Simulation summary

compound & space group & system & method & remark & result \\
\hline
tetragonal rutile tin dioxide & - & substitutional gold impurity at the tin site, net magnetization 1 μB (q = 0), 2 μB (q = -1) & HISS & the spin is unsure; such values missed their lab check & emission width at 0 K (hole capture at charge -1) 0.51 eV \\
gaseous AlBrF2 & - & - & ωB97X-D3(BJ) & - & dipole moment 0.61 D \\
gaseous InMe2(OH2) & - & name: aquadimethylindium & G0W0@ωB97X-D3(BJ)//ωB97X-D3(BJ) & not checked against measurements & binding energy of occupied level 1 (counted from the highest, with levels of like energy grouped) 6.5 eV; binding energy of occupied level 2 (counted from the highest, with levels of like energy grouped) 8.7 eV; binding energy of occupied level 3 (counted from the highest, with levels of like energy grouped) 9.2 eV; binding energy of occupied level 4 (counted from the highest, with levels of like energy grouped) 11.3 eV; binding energy of occupied level 5 (counted from the highest, with levels of like energy grouped) 11.9 eV; binding energy of occupied level 6 (counted from the highest, with levels of like energy grouped) 13.3 eV \\
near-interface O dangling bond (one Si back-bond) for SiO$_2$ on Si$_{0.75}$Ge$_{0.25}$(110) biaxially strained to the Si lattice constant & - & 5.7 Å into the amorphous SiO2 from interface 1, total charge 0, reaction: O-H → bare O + H on a nearby anion & HISS + transition-state theory with a kT/h prefactor & one path at one site in one model; not checked against measurements & log10 of the zero-point-corrected forward rate per second (at 125 °C) -20.2; log10 of the zero-point-corrected forward rate per second (at 400 °C) -6.5 \\
zinc-blende SiGe & F-43m & S on Si's site, an ordered alloy, charge +1, spin 1/2, about Td symmetry, nucleus: Si with 4 Ge at 2.39 to 2.41 Å, 2.39 Å from the atom with the most spin, mean of 12 alike & DFT-HSE06 & - & net spin on the atom (in its Voronoi cell) 0.010 electrons; net p spin on the atom (in its PAW sphere) -0.001 electrons; net d spin on the atom (in its PAW sphere) 0.002 electrons \\
glassy InGaZnO$_4$ & - & Zn atom (bonded to 4 O; 3.06 Å from the defect) at an O vacancy holding one H (charge -1; as H on metal; the missing O was bonded to 3 In; nearest metals In at 1.7 Å, In at 1.8 Å, In at 2.2 Å, Zn at 3.1 Å and In at 3.2 Å) & DFT-r2SCAN & such values missed their lab check; a learned potential made the glass; it may ionize in a larger cell; metals trap two of the electrons, and in HSE06 such forms are almost never as stable as charge +1 & quadrupole coupling C_Q of ⁶⁷Zn 27.7 MHz; field-gradient asymmetry η 0.55 \\
Ru in place of one Si atom 4.6 Å below the Si/Ti-terminated C54-TiSi2(131) surface & - & axes a < b < c & r²SCAN+rVV10 on rescaled rev-vdW-DF2 geometries & the same calculation in rev-vdW-DF2 missed its lab check on pure metals & substitution energy (Ru taken from solid Ru, Si returned to solid Si) 1.44 eV \\
o-hafnium oxide & Pca2$_1$, no. 29 & defect pair of a substitutional carbon impurity at the oxygen site and a substitutional tantalum impurity at the hafnium site, charge 0, spin 1/2, on the O site with 3 Hf at a mean 2.10 Å, about C1 symmetry, nucleus: O with 3 Hf at 2.14 to 2.24 Å and 1 Ta at 2.21 Å, 2.74 Å from the atom with the most spin & PBEsol on HSE06 geometries & this charge is never the stable one; the electron may be partly the host's own & isotropic ¹⁷O hyperfine coupling a -17.3 MHz; axial ¹⁷O hyperfine coupling b (A∥ = a + 2b) -6.28 MHz; quadrupole coupling eQVzz/h of ¹⁷O -2.13 MHz; net spin on the atom (in its Voronoi cell) 0.046 electrons \\
GaAl3P4 & P-43m & Pb on Al's site, an ordered alloy & DFT-HSE06 & a lower state may be missing; a further charge may be stable; this method missed its lab check & highest stable charge 1 e \\
α-gallium nitride & - & defect pair of a substitutional phosphorus impurity at the nitrogen site and a gallium vacancy defect, net magnetization 0 μB (q = -1), 1 μB (q = -2) & DD-r²SCAN & the same atoms are lower as another defect; a lower electronic state was found; such barriers missed their lab check, and real ones can be far lower & classical capture barrier from the configuration-coordinate curves (electron capture at charge -1) 0.00 eV; Marcus capture barrier (electron capture at charge -1) 0.01 eV \\
Ge(100)-(2×1), with one OH and one H on each dimer, and every OH on the same side of the row & - & Cl atom (in Cl3Zr; bonded to Zr; one of 3 alike) of the adsorbed product of the step O-H* + ZrCl4 → O-ZrCl3* + HCl, coverage 0.78 per nm² & r²SCAN on r²SCAN+rVV10 geometries & the product may have lower forms & Bader charge of Cl (ground state) -0.69 e; Bader charge of Cl (with the core hole, counting its charge) 0.01 e; adsorbate's gain of Bader electrons with the core hole (which overstates the charge transfer) 0.17; range of the initial-state Cl 2p3/2 shifts over the like atoms (highest less lowest) 0.16 eV \\
second transition state for Sc–O bond cleavage by aqueous F⁻ in the Sc$_2$O$_3$ cluster model Sc(OH)F(H$_2$O)-OSc(OH)$_2$(H$_2$O) & - & 3 further explicit waters, etchant at 1 mol/L, a path on which the metal first binds the new group; at this point: Sc-O breaks & B3LYP-D4/C-PCM & - & magnitude of the imaginary frequency 70 cm-1 \\
non-crystalline In–Ga–Zn oxide with [In]:[Ga]:[Zn] = 1:1:4 & - & O atom (bonded to 1 Ga and 2 Zn at 1.85 to 1.99 Å), quenched structure 6, no defects & DFT-r2SCAN & such values missed their lab check; a learned potential made the glass; the sign means little, as η is near 1 & quadrupole coupling C_Q of ¹⁷O 3.44 MHz; field-gradient asymmetry η 0.95 \\
non-crystalline In–Ga–Zn oxide with [In]:[Ga]:[Zn] = 3:1:1 & - & Ga atom (bonded to 4 O; 3.23 Å from the defect) at an O vacancy holding one H (charge -1; as H on metal; the missing O was bonded to 2 In and 2 Zn; nearest metals Zn at 1.7 Å, Zn at 1.9 Å, In at 2.4 Å, Zn at 2.5 Å and Ga at 3.2 Å) & DFT-r2SCAN & such values missed their lab check; a learned potential made the glass; it may ionize in a larger cell; metals trap two of the electrons, and in HSE06 such forms are almost never as stable as charge +1; includes a lasting rearrangement of the glass & quadrupole coupling C_Q of ⁷¹Ga 16.6 MHz; field-gradient asymmetry η 0.33 \\
bare Cu(111) surface & - & reaction WCl4* → WCl3* + Cl* (further dissociation; following WCl5 → WCl4* + Cl*; the grafted W is bonded to seven Cu of the surface), surface supercell of 0.88 nm² & r²SCAN+rVV10 & - & Bader charge of the reacting Cu atom at the transition state 0.11 e; Bader charge of the reacting W atom at the transition state 1.49 e; Bader charge of the reacting Cl atom at the transition state -0.55 e \\
surface-fluorinated wurtzite ZnO(10$\bar{1}$0), θ(F) = 11.9 nm⁻² & - & ligand transfer F* + SiHCl3 → Cl* + SiHFCl2, which hands Cl to a top Zn atom (originally bonded to 4 F and 1 O), cell area 1.34 nm² & rev-vdW-DF2//r²SCAN+rVV10 & not checked against measurements; the by-product is still bonded; the surface is metastable, as it has a lower form & reaction energy (from the separated reactants to the adsorbed products, before desorption) 0.21 eV \\